DFT results

monoclinic HfO2 [P21/c], interstitial Co, net spin 2 μB at charge +1 and 1 μB at charge 0, in a metastable form at charge 0 by HISS (remark: the host also self-traps holes; such values missed their lab check) => vertical emission energy for radiative capture of a hole by the defect in charge state 0 4.51 eV